DFT results

Rb2AgNbS4 in Fddd, Ag on Nb's site / DFT-HSE06 / transition level ε(+/0) measured from the VBM 0.34 eV / donor ionization energy (+/0) 2.79 eV / acceptor ionization energy (0/−) 1.34 eV / transition level ε(0/−) measured down from the CBM 1.79 eV / transition level ε(−/2−) measured from the VBM 2.39 eV / transition level ε(−/2−) measured down from the CBM 0.74 eV
X2-Lu2SiO5 in C2/c, Zr on Lu's site, site 8f at 0.14 0.12 0.84, in the growth that favours it most / r2SCAN with HSE06 band edges / defect formation energy E^f for a mid-gap Fermi level -0.75 eV
Ca3Zn3Te2O12 in Ia-3d, vacant O site / r2SCAN with HSE06 band edges (remark: further charges may be stable) / transition level ε(2+/+) measured from the VBM 2.03 eV / transition level ε(2+/+) measured down from the CBM 2.20 eV / transition level ε(+/0) measured from the VBM 2.25 eV / donor ionization energy (+/0) 1.98 eV
cubic Laves phase HfW2(1 1 0) slab, W-terminated, with HfW beneath / DFT-r2SCAN / E_vac − E_F 3.64 eV